Computed values

With DFT-PBEsol, we obtain for polar orthorhombic (Pca21) Hf0.5Zr0.5O2 with Er on 12.5% of the cation sites and compensating vacancies on 3.12% of the O sites (stress-free, one quasi-random Hf14Zr14Er4O62 cell, uniform polarization reversal with oxygen crossing the cation planes, through Pbcm) (remark: the same calculation in r2SCAN+rVV10 missed its lab check; real films switch at far lower fields) an intrinsic coercive field from the maximum slope of the switching path, forward of 23.0 MV/cm and an Ec,int from the path's maximum slope, backward direction of 29.0 MV/cm. Calculations on Y- and Nb-codoped o-ZrO2 (Pca2₁), Y at 6.25% and Nb at 6.25% of the cation sublattice ((001) film at -2% biaxial strain, one quasi-random Zr28Y2Nb2O64 cell, uniform polarization reversal with the polar and spacer layers swapping roles) with DFT-r2SCAN (remark: the same calculation in r2SCAN+rVV10 missed its lab check; real films switch at far lower fields) yield an intrinsic coercive field from the maximum slope of the switching path, forward of 9.0 MV/cm and an Ec,int from the path's maximum slope, backward direction of 9.9 MV/cm. With DFT-PBEsol, we obtain for Lu-doped wurtzite GaN with Lu on 4.17% of cation sites (stress-free, one quasi-random Ga46Lu2N48 cell, uniform polarization reversal through the layered hexagonal structure) (remark: the same calculation in r2SCAN+rVV10 missed its lab check; real films switch at far lower fields) an intrinsic coercive field from the maximum slope of the switching path, forward of 37.5 MV/cm and an Ec,int from the path's maximum slope, backward direction of 37.5 MV/cm. Calculations on HfO2:Mn (Pca2₁, 6.25% cation-site substitution, 3.12% of O sites vacant for charge balance) (stress-free, one quasi-random Hf30Mn2O62 cell, uniform polarization reversal with the polar and spacer layers swapping roles) with r²SCAN+rVV10 (remark: this method missed its lab check; real films switch at far lower fields) yield an intrinsic coercive field from the maximum slope of the switching path, forward of 14.8 MV/cm and an Ec,int from the path's maximum slope, backward direction of 9.7 MV/cm.